crystal	symmetry	system	method	remark	result
orthorhombic Au2Ag6Sb (010) surface	Immm	slab thickness = 8.7 Å	WC	doubtful: it includes the strain energy of another functional's geometry	surface energy 1.2 J/m2
monoclinic LuScGe2	Pm	-	PET-OMat-S (machine-learned potential)	-	elastic Debye temperature 324.7 K